DFT results

When La₃ScNi₈ [Cm] is calculated with N12, the electronic DOS in a window of about ±0.4 eV centered on the Fermi energy is 0.699 states/eV per atom.
We ran PBEsol on an As-for-Al substitution (As_Al) in γ-TiAl [P4/mmm] (4.17% As) and found that its electronic DOS in a window of about ±0.4 eV centered on the Fermi energy is 0.862 states/eV per atom.
We ran AM05 on MgHf₂C [P6₃/mmc] and found that its electronic DOS in a window of about ±0.4 eV centered on the Fermi energy is 0.647 states/eV per atom.
We ran MS-B86bl on BaPtAl₂ [Cmcm] and found that its electronic DOS in a window of about ±0.4 eV centered on the Fermi energy is 0.522 states/eV per atom.
When a neutral H interstitial defect (Hᵢ) in Mg₃Sc₄Ru [P4/mmm] (32-atom cell) is calculated with LDA, the electronic DOS in a window of about ±0.4 eV centered on the Fermi energy is 0.876 states/eV per atom.
When Co substituting for Fe in LaCrFeP2 [I-4m2] (1 in 5) is calculated with r2SCAN (remark: doubtful), the electronic DOS in a window of about ±0.4 eV centered on the Fermi energy is 0.450 states/eV per atom, the spin polarization P close to the Fermi level is -5.82 %, the total magnetization of the cell is 17.22 μB and the largest on-site spin moment is 2.116 μB.
We ran r2SCAN+D3(BJ)-ATM on Sb substituting for W (site 1 of 2) in SnW2MoS8 [Pmm2] (1 in 4) and found that its electronic DOS in a window of about ±0.4 eV centered on the Fermi energy is 0.269 states/eV per atom.
We ran HSE06 on Nb₂Mo₃N₅ [P-6m2] and found that its electronic DOS in a window of about ±0.4 eV centered on the Fermi energy is 0.373 states/eV per atom.
When a neutral S-on-Sn antisite (S_Sn) in VSn₃S₈ [R-3m] (24-atom cell) is calculated with HSE06, the electronic DOS in a window of about ±0.4 eV centered on the Fermi energy is 0.007 states/eV per atom, the total magnetization of the cell is 2 μB and the largest on-site spin moment is 1.786 μB.
We ran LDA on an I-for-Te substitution (I_Te) (site 1 of 3) in Y₃GeTe₂ [C2/m] (1 in 12) and found that its electronic DOS in a window of about ±0.4 eV centered on the Fermi energy is 0.359 states/eV per atom.
When a substitutional Al atom (Al_Nb) in Nb [Im-3m] (1 in 32) is calculated with r2SCAN+SOC, the electronic DOS in a window of about ±0.4 eV centered on the Fermi energy is 1.282 states/eV per atom.
When La4CSe3 [P2/c] is calculated with r2SCAN+D3(BJ)-ATM, the electronic DOS in a window of about ±0.4 eV centered on the Fermi energy is 0.386 states/eV per atom.